Computed values

r2SCAN+rVV10 gives stannite-type Cu2CdSnTe4 (101) on a trigonal Si3N4 (10-10) substrate a work of separation of 1.33 J/m², a shortest distance across of 2.11 Å and an interface dipole of 0.98 eV.
r2SCAN+rVV10 with HSE06 band edges predicts that Pm-3m FeNi3(100) on P2/c InTaO4(010) (remark: this method failed a lab check: a barrier's change between two metals on one substrate) has an electron barrier of 1.40 eV and a hole barrier of 3.96 eV.
DFT-HSE06 gives C54-TiSi2(010) contact on Si(001) with N_Si at the interface (at a coverage of 1.35 × 10¹⁴ atoms cm⁻²) (remark: another sort of site lies lower; a nearly equal site gives another shift; the contact is strongly strained; an idealized interface; the same calculation in r2SCAN failed its lab check) an energy relative to the main interface site (in place of Si, in the interior of Si) of 2.48 eV, an energy relative to the main interface site (in place of Si, in the third atomic layer of Si) of 0.77 eV, an energy relative to the main interface site (in place of Si, in the second atomic layer of Si) of 0.00 eV, an energy relative to the main interface site (as an interstitial, in the interface) of -0.95 eV, an energy relative to the main interface site (in place of Si, in the second atomic layer of C54-TiSi2) of 0.25 eV and an energy relative to the main interface site (in place of Si, in the interior of C54-TiSi2) of 2.96 eV.
r2SCAN+rVV10 with HSE06 band edges predicts that tetragonal HgI2 (001) covered by rhombohedral GeTe (11-20) has a valence offset (film less substrate) of 1.55 eV and a conduction offset (film less substrate) of 0.48 eV.
r2SCAN+rVV10 gives monoclinic TaAs2 (10-1) on a trigonal BaMg2Bi2 (0001) substrate (remark: this method failed a lab check: work of separation) a work of separation of 0.70 J/m².
DFT-r2SCAN gives a crystalline IrZn/a-ZrO2 stack, with 7 interfacial O atoms per nm² (remark: a learned potential made the glass; this method failed its lab check) an effective work function of 5.330 eV.
r2SCAN+rVV10 with HSE06 band edges predicts that Cu (111) in contact with orthorhombic perovskite-type LaGaO3 (100) has an electron barrier of 1.81 eV.
r2SCAN+rVV10 gives rhombohedral Al2O3 (0001) on a monolayer WS2 substrate (remark: this method missed its lab check) an electronic permittivity of the film along the normal of 3.09.